First-principles data

compound  functional  remark  result
Y36.7Hf2.8O60.6 glass  r2SCAN+rVV10  a learned potential made the glass  density 5.498 g/cm³; Young's modulus 115.489 GPa; mean coordination of the cations 6.123; mean bond length 2.275 Å; formation energy -3.808 eV/atom
amorphous Al83Lu12Si5 oxide  r2SCAN+rVV10  a learned potential made the glass  harmonic heat capacity (500 K) 0.761 J/(g K); harmonic heat capacity (600 K) 0.800 J/(g K)
La5.8Ta4.5Bi4.1Te19.9O65.8 glass  r2SCAN with HSE06's shift  a learned potential made the glass  theoretical Tauc gap 3.832 eV; refractive index at 633 nm 2.154
Si–Ba–Mg–O–N glass (25.6 at.% Si, 12.1 at.% Ba, 5.6 at.% Mg, 32.3 at.% O and 24.4 at.% N)  r2SCAN+rVV10  a learned potential made the glass  harmonic heat capacity (500 K) 0.610 J/(g K); harmonic heat capacity (600 K) 0.642 J/(g K)